We ran r²SCAN+rVV10 on AsH3 adsorbed on OH-terminated amorphous Al2O3 (7.2 OH nm⁻²) (1.11 nm² surface unit cell) (remark: not checked against measurements; one patch of a glass that a learned potential made; the slab has a lower form) and found that its energy of molecular adsorption, with negative values meaning bound is -0.40 eV.
We ran r²SCAN+rVV10 on a (100)-oriented anatase TiO2/ZrO2 superlattice (alternating 1 and 1 cation layers, stress-free, space group P21/m) (remark: not checked against measurements) and found that its oxygen character of the valence-band-edge states is 0.96, its fractional contribution of titanium to the conduction band edge is 0.91 and its fractional contribution of oxygen to the conduction band edge is 0.08.